Compound  Symmetry  Functional  Remark  Enthalpy of mixing ΔH_mix from the Cm end members In2Ga2AlP5 and In2Ga2AlAs5 [meV per atom]
In2Ga2AlAs3P2  Cm, #8  r2SCAN  doubtful: it includes the strain energy of another functional's geometry  7.331